Calculated properties

compound & space group & system & method & remark & result \\
\hline
Zr$_3$MoN$_6$ & Cmc2$_1$ & - & DFT-PBEsol & - & formation energy -1.32 eV/atom \\
La$_5$GeSe$_4$ & I4/m & neutral Ge-on-Se antisite, 30 atoms/cell & DFT (r2SCAN) & - & mean outward shift of the defect site's first shell of neighbours -0.054 Å; largest shift of a host atom 0.063 Å \\
RbGeFBr$_2$ & P2$_1$/m & Ge-site In, 1 of 6 replaced & r2SCAN+D3(BJ)-ATM & doubtful: it includes the strain energy of another functional's geometry & substitution energy 0.10 eV \\
HfSn$_2$Se$_6$ & P-31m & two-dimensional structure, 1 ML & MS2 & - & electron affinity 5.64 eV \\
PtAgBi$_6$ & R-3 & - & DFT-PBEsol & doubtful & density of states within about 0.4 eV of the Fermi level 0.466 states/eV per atom \\
Na$_3$Sr$_3$Sb$_2$Bi & P-62m & (10-10) facet, slab thickness = 21.3 Å & DFT (r2SCAN) & - & ionization potential 2.89 eV \\
In2Al4N5As & P3m1 & neutral In vacancy (site 1 of 2), 48-atom cell & revM06 & doubtful & net spin moment of the cell 0.500 μB; largest spin moment on one atom 0.347 μB \\
Hf$_2$Cu$_2$Ga & P4/mbm & (100) facet, slab thickness = 13.0 Å & DFT (r2SCAN) & - & surface energy 2.05 J/m2 \\
Zr4FeCu3 & P4/mmm & (110) surface, 6.8 Å film & hybrid DFT (HSE06) & - & theoretical band gap 0.00 eV \\
TiAl3-type Pd$_3$In & I4/mmm & In-site Hg, 1 of 8 replaced & DFT (r2SCAN) & - & lattice constant a 4.127 Å; lattice constant c 7.518 Å; mean distance from the doped site to its 12 nearest neighbours 2.847 Å; change in volume per atom 0.110 % \\
SrYCuSe$_3$ & P2$_1$/m & (010) facet, slab thickness = 8.1 Å & DFT-PBEsol & - & electron affinity 3.26 eV \\
Ag$_4$Te$_{11}$SI$_4$ & P1 & dopants on nearby sites & DFT-PBEsol & doubtful: it relaxed to a cell whose proportions differ from the given one's by over 8% & interaction energy of the pair (negative for attraction) -0.037 eV \\